La3Mg3PdAu2 (P-62m) by DFT-r2SCAN → Re εr at 633 nm wavelength -7.1, ε″(633 nm) 14